Calculated properties

- Hf6Ag5Au in Cmm2: DFT (PBEsol) volume 19 Å3/atom
- Mo2Si2C in P63/mmc: r2SCAN meta-GGA calculated band-gap energy 0.0 eV
- Cu2CdSiSe3Te in Cm: WC (remark: doubtful: the gap is so narrow that the bands may be inverted) average electron effective mass 0.06 m_e
- PtAl3 in P63/mmc: DFT (PBEsol) calculated band-gap energy 0.0 eV
- Pd3RuSi8 in Pm-3m: HSE06 hybrid DFT (remark: doubtful) density of states within about 0.4 eV of the Fermi energy 0.179 states/eV per atom
- weberite-type La3TaO7 in Cmcm, +0.5% [100] uniaxial strain: r2SCAN meta-GGA distance from Ta to its farthest first-shell neighbor 1.999 Å, avg. transverse strain εT -0.197 %
- In5Ga2P5As2 in R3m: evGW0@r2SCAN calculated smallest direct gap 1.022 eV
- hcp metallic silver, [11-20]–[0001] shear strain: +2.25%: DFT (PBEsol) density of states within about 0.2 eV of the Fermi energy 0.281 states/eV per atom, average electron speed at the Fermi level 13.24 10⁵ m/s, E(ε) − E(0) 0.413 meV atom⁻¹, shearing stress 0.563 GPa
- Zn5S3SeTe in Imm2: r2SCAN meta-GGA lowest optical phonon frequency at Γ (imaginary shown as negative) 50.31 cm^-1, mean electronic dielectric constant ε∞ 6.163, mean long-wavelength refractive index 2.482
- LiAgIn2S4 in I-4: r2SCAN meta-GGA lowest optical phonon frequency at Γ (imaginary shown as negative) 52.21 cm^-1
- Sc2O2Se in P-3m1: DFT-LDA calculated smallest direct gap 1.982 eV
- Al3Sb2As in Cm: HSE06 hybrid DFT (remark: doubtful: it includes the strain energy of another functional's geometry) ΔHf -0.4 eV atom⁻¹
- Ta3V3CN2 in P3m1: DFT (PBEsol) lowest optical phonon frequency at Γ (imaginary shown as negative) 60.74 cm^-1, phonon-limited in-plane resistivity ρab at 300 K 23.31 μΩ-cm, phonon resistivity ρph parallel to c at T = 300 K 21.30 μΩ-cm, electron-phonon coupling parameter 0.361, electron mean free path at 300 K 5.864 nm
- PtNi3O6 in R3: HSE06 hybrid DFT calculated smallest direct gap 2.023 eV, maximum spin magnetic moment on a single atom 1.722 Bohr magnetons
- Sc2S3 (discandium trisulfide) in R-3, at p = 1 GPa: DFT (PBEsol) volume 21 Å3/atom
- MgZr3N in Pmmm: r2SCAN meta-GGA volume 19 Å3/atom